Formula  System  Method  Result
the first intermediate in the aqueous cleavage of the Si-N bond of Si(NHSiH3)2F-NHSiH3 (a cluster model of silicon nitride) by HF with H3PO4  3 further explicit waters, etchant at 1 mol/L, its parts already together, associative path; at this point: adduct  ωB97M-V/SMD//B3LYP-D4  Wiberg bond index (WBI) for the Si-N bond to the departing group 0.79; partial charge on the leaving nitrogen from intrinsic atomic orbital analysis -1.17 e
fifth transition state in the aqueous cleavage of the Si-N bond of Si(NH2)2-NH in the ring Si(NH2)2NH(SiH2NH) (a cluster model of silicon nitride) by water (helped by H3PO4)  3 further explicit waters, etchant at 1 mol/L, associative path; at this point: H transfer  ωB97M-V/SMD//B3LYP-D4  Wiberg bond index (WBI) for the Si-N bond to the departing group 0.40; q_IAO(central Si) 1.75 e; partial charge on the leaving nitrogen from intrinsic atomic orbital analysis -0.97 e
first TS of Si-N bond scission by the HF₂⁻ ion in aqueous solution (Si(NH₂)₂(OH)-NHSiH₃ cluster model of silicon nitride)  2 further explicit waters, etchant at 1 mol/L, associative path; at this point: Si-F forms  ωB97M-V/SMD//B3LYP-D4  Wiberg bond index (WBI) for the Si-N bond to the departing group 0.81; q_IAO(central Si) 1.81 e; partial charge on the leaving nitrogen from intrinsic atomic orbital analysis -1.18 e; Wiberg bond index of the forming Si–F bond 0.17
the fifth intermediate in the aqueous cleavage of the Si-N bond of Si(NH2)2(OH)-N(SiH3)2 (a cluster model of silicon nitride) by HF with H3PO4  3 further explicit waters, etchant at 1 mol/L, its parts already together, associative path; at this point: adduct  ωB97M-V/SMD//B3LYP-D4  Wiberg bond index (WBI) for the Si-N bond to the departing group 0.63; q_IAO(central Si) 1.80 e; partial charge on the leaving nitrogen from intrinsic atomic orbital analysis -1.33 e; new-bond Si–F Wiberg index 0.50
fourth intermediate in the aqueous cleavage of the Si-N bond of Si(NH2)2(OH)-NHSiH3 (a cluster model of silicon nitride) by OH⁻  4 further explicit waters, etchant at 1 mol/L, associative path; at this point: adduct  ωB97M-V/SMD//B3LYP-D4  Wiberg bond index (WBI) for the Si-N bond to the departing group 0.39; q_IAO(central Si) 1.75 e; partial charge on the leaving nitrogen from intrinsic atomic orbital analysis -0.96 e
the fourth transition state in the aqueous cleavage of the Si-N bond of SiF3-NHSiH3 (a cluster model of silicon nitride) by water  2 further explicit waters, in pure water, associative path; at this point: H transfer  ωB97M-V/SMD//B3LYP-D4  Wiberg bond index (WBI) for the Si-N bond to the departing group 0.64; q_IAO(central Si) 1.98 e; partial charge on the leaving nitrogen from intrinsic atomic orbital analysis -1.11 e
third intermediate in the aqueous cleavage of the Si-N bond of SiF3-NHSiH3 (a cluster model of silicon nitride) by F⁻  4 further explicit waters, etchant at 1 mol/L, associative path; at this point: adduct  ωB97M-V/SMD//B3LYP-D4  Wiberg bond index (WBI) for the Si-N bond to the departing group 0.41; q_IAO(central Si) 1.96 e; partial charge on the leaving nitrogen from intrinsic atomic orbital analysis -0.94 e; new-bond Si–O Wiberg index 0.57
second intermediate in the aqueous cleavage of the Si-N bond of Si(NH2)(OH)2-NH2 (a cluster model of silicon nitride) by HF with HCl  3 further explicit waters, etchant at 1 mol/L, its parts already together, associative path; at this point: adduct  ωB97M-V/SMD//B3LYP-D4  Wiberg bond index (WBI) for the Si-N bond to the departing group 0.45; q_IAO(central Si) 1.86 e; partial charge on the leaving nitrogen from intrinsic atomic orbital analysis -0.78 e; new-bond Si–F Wiberg index 0.52
intermediate in the aqueous cleavage of the Si-N bond of Si(NH2)2(OH)-NHSiH3 (a cluster model of silicon nitride) by F⁻  no further explicit waters, etchant at 1 mol/L, associative path; at this point: adduct  ωB97M-V/SMD//B3LYP-D4  Wiberg bond index (WBI) for the Si-N bond to the departing group 0.68; q_IAO(central Si) 1.77 e; partial charge on the leaving nitrogen from intrinsic atomic orbital analysis -1.19 e; new-bond Si–F Wiberg index 0.40
sixth intermediate in the aqueous cleavage of the Si-N bond of Si(NH2)3-N(CH3)SiH3 (a cluster model of SiCN) by HF with H3O⁺  3 further explicit waters, etchant at 1 mol/L, its parts already together, associative path; at this point: adduct  ωB97M-V/SMD//B3LYP-D4  Wiberg bond index (WBI) for the Si-N bond to the departing group 0.42; q_IAO(central Si) 1.76 e; partial charge on the leaving nitrogen from intrinsic atomic orbital analysis -0.76 e
the third intermediate in the aqueous cleavage of the Si-N bond of SiF3-N(CH3)2 (a cluster model of SiCN) by F⁻  3 further explicit waters, etchant at 1 mol/L, associative path; at this point: adduct  ωB97M-V/SMD//B3LYP-D4  Wiberg bond index (WBI) for the Si-N bond to the departing group 0.39; q_IAO(central Si) 1.95 e; partial charge on the leaving nitrogen from intrinsic atomic orbital analysis -0.47 e; new-bond Si–O Wiberg index 0.57
second intermediate in the aqueous cleavage of the Si-N bond of Si(NH₂)₂(OH)-NHSiH₃ (a cluster model of silicon nitride) by water  6 further explicit waters, in pure water, associative path; at this point: adduct  ωB97M-V/SMD//B3LYP-D4  Wiberg bond index (WBI) for the Si-N bond to the departing group 0.76; q_IAO(central Si) 1.76 e; partial charge on the leaving nitrogen from intrinsic atomic orbital analysis -1.19 e
the third transition state in the aqueous cleavage of the Si-N bond of SiF3-NHSi(NH2)3 (a cluster model of silicon nitride) by water (helped by H3PO4)  3 further explicit waters, etchant at 1 mol/L, associative path; at this point: H transfer  ωB97M-V/SMD//B3LYP-D4  Wiberg bond index (WBI) for the Si-N bond to the departing group 0.59; q_IAO(central Si) 1.99 e; partial charge on the leaving nitrogen from intrinsic atomic orbital analysis -1.07 e
second transition state in the aqueous cleavage of the Si-N bond of Si(NHSiH3)2(NH2)-NH2 (a cluster model of silicon nitride) by HO2⁻ (keeping its O-O bond)  3 further explicit waters, etchant at 1 mol/L, associative path; at this point: H transfer  ωB97M-V/SMD//B3LYP-D4  Wiberg bond index (WBI) for the Si-N bond to the departing group 0.73; q_IAO(central Si) 1.69 e; partial charge on the leaving nitrogen from intrinsic atomic orbital analysis -1.00 e